Computed values

According to r2SCAN+rVV10, a full inhibitor layer of benzotriazole (bound by benzotriazole → C6H4N3* + ½ H2) on clean (100)-oriented TiN surface (1.78 nm² cell, 5.0 molecules per nm²) (remark: its electronic state is in doubt) has a diameter of the largest gap after removing the most weakly bound molecule of 1.3 Å, a covered area fraction (van der Waals spheres) of 1, a diameter of the largest opening between the molecules of 0.3 Å and an average elevation of the molecules' outermost atoms above the surface of 7.1 Å.
According to harmonic transition-state theory on RPBE//rev-vdW-DF2, the reaction Ir(Me-amd)* + H* → Ir* + HMe-amd* on Al/Ir-terminated IrAl(110) (HMe-amd: N,N'-dimethylacetamidine, Me-amd: N,N'-dimethylacetamidinate) has a log₁₀(k1/s⁻¹), forward step, per site with θ = 1 for each adsorbed reactant, T = 200 °C of -6.7, a log₁₀(k1/s⁻¹), forward step, per site with θ = 1 for each adsorbed reactant, T = 300 °C of -3.7, a log₁₀(k1/s⁻¹), forward step, per site with θ = 1 for each adsorbed reactant, T = 400 °C of -1.5 and a common logarithm of the rate constant of the back reaction in s⁻¹ per site, at 300 °C and unit coverages of 12.4.
At the r2SCAN meta-GGA level, Y/F co-substituted polar orthorhombic HfO2, Y at 12.5% of the cation sublattice and F at 6.25% of the anion sublattice (stress-free, one quasi-random Hf28Y4O60F4 cell) (remark: not checked against measurements) shows a cell length a of 5.274 Å, a b lattice parameter of 5.076 Å and a lattice parameter c of 5.116 Å.
According to r2SCAN meta-GGA, a Zn atom (bonded to 4 O; 3.13 Å from the defect) at interstitial H (charge -1; as H on metal; nearest metals Ga at 1.6 Å, Ga at 2.2 Å, Ga at 3.0 Å, Zn at 3.1 Å and Zn at 3.3 Å) in amorphous ternary oxide containing gallium and zinc in a mole ratio of 1 to 1 (remark: not checked against measurements; a learned potential made the glass; usually not the lowest form at this charge; without the cell's charged background, about 0.2 eV higher per unit of positive charge; with the core hole its sign may differ) has an initial-state zinc 1s core-electron binding energy minus its mean value in the film without defects of 0.04 eV and an initial-state contribution to the Zn 1s binding energy shift, referenced to the same atom with no defect present of -0.05 eV.
At the HSE06 hybrid DFT level, a substitutional Si impurity at the In site adjacent to a substitutional N impurity at the O site in cubic In2O3 (charge +1, spin 1/2, on the In site with 6 O at a mean 2.19 Å, about C1 symmetry, nucleus: N with 3 In at 2.08 to 2.14 Å, part of the defect and with the most spin) (remark: this charge is never the stable one) shows an isotropic ¹⁴N hfcc of 30.5 MHz, a ¹⁴N dipolar HFCC A_dip (A∥ = A_iso + 2A_dip) of 40.3 MHz, an e²Qq/h (¹⁴N) of 4.35 MHz, an asymmetry parameter η of 0.02, a net spin within the atom's Voronoi cell of 0.910 electrons and a spin-up minus spin-down s occupation in the atom's PAW sphere of 0.022 electrons.
According to PBEsol on HSE06 geometries, a substitutional C impurity at the O site in alpha-quartz SiO2 (P3_221, No. 154) (charge 0, spin 1, about C1 symmetry, nucleus: Si with 3 O at 1.61 to 1.62 Å and 1 C at 1.79 Å, 1.79 Å from the atom with the most spin, the lower in isotropic coupling's size of 2 such) has a net spin within the atom's Voronoi cell of 0.048 electrons.
According to transition-state theory on HSE06-D3(BJ)//r2SCAN+rVV10, the reaction Si3H8(g) → Si2H5* + SiH3* (dissociative adsorption; the two halves go to facing atoms of two dimer rows) at whichever two nearby dimer atoms give the lowest path (bare Ge and bare Ge) on clean Ge(001) 2×1 (2.56 nm² cell) (remark: r2SCAN+rVV10 missed its lab check on barriers) has a log10 of the gas-surface reaction rate in s⁻¹ per free site at a reactant gas pressure of 1 Torr and 300 °C of 2.1, a log10 of the gas-surface reaction rate in s⁻¹ per free site at a reactant gas pressure of 1 Torr and 400 °C of 1.8, a log10 of the gas-surface reaction rate in s⁻¹ per free site at a reactant gas pressure of 1 Torr and 500 °C of 1.6, a common logarithm of the rate constant in s⁻¹ for the adsorbed reactant to cross the barrier at 300 °C of 6.3, a common logarithm of the rate constant in s⁻¹ for the adsorbed reactant to cross the barrier at 400 °C of 7.2 and a common logarithm of the rate constant in s⁻¹ for the adsorbed reactant to cross the barrier at 500 °C of 7.8.
According to r2SCAN+rVV10, methoxo(methyl)bis(methylcyclopentadienyl)hafnium adsorbed on a full inhibitor layer of aniline (bound by aniline → C6H6N* + ½ H2; 2.0 per nm²), less one molecule per cell, on W(110) (clean surface) (1.48 nm² cell) (remark: not checked against measurements) has a molecular adsorption energy, E(surface + molecule) − E(surface) − E(molecule) of -1.95 eV.
At the DFT (PBEsol) level, tetragonal (P42/nmc) ZrO2 with La on 12.5% of the cation sites and compensating vacancies on 3.12% of the O sites, with the dopants clustered on neighbouring sites (stress-free, Zr28La4O62 cell) (remark: not checked against measurements; the tetragonal cell is distorted, and is tetragonal only on average; the atoms moved further after the cell was relaxed, which leaves some stress) shows a direction-averaged optical permittivity of 5.41.
According to LAK ΔSCF on r2SCAN geometries, a Ga atom (neighbours O at 1.81, 1.82, 1.84 and 1.86 Å; nearest metal In at 3.10 Å) in InGaZnO4 in a low-density amorphous state at 5.24 g/cm³ (defect-free, quenched sample 8) (remark: not checked against measurements; a learned potential made the glass) has a XPS chemical shift ΔEb of the Ga 2p level relative to its mean in the defect-free film of -0.14 eV.
At the DFT (PBEsol) level, D019 Al3Y (P63/mmc) (remark: not checked against measurements) shows an aa component of the squared intraband plasma frequency, (ħω_p,aa)² of 13.3 eV² and a squared Drude plasma frequency (ħω_p)² along c of 29.7 eV².
According to r2SCAN meta-GGA, Ta on Si's site in CoSi (P213) (remark: not checked against measurements) has a formation energy relative to the most stable Ta site in the extreme Co-rich limit, where a native defect has zero formation energy of 0.00 eV, a formation energy relative to the most stable Ta site in the extreme Si-rich limit, where a native defect has zero formation energy of 0.16 eV and a formation energy above that of the most favorable Ta site, for chemical potentials at the middle of their allowed range of 0.00 eV.